Simulation summary

TASK gives ordered AlP0.2Sb0.8 (space group No. 82) (P = 4.5 GPa) a harmonic mean of the directional hole effective masses of 0.298 m_e.
HSE06 predicts that ordered Cd0.2Zn0.8Se (space group No. 119) has a ΔH_f of -0.8 eV/atom.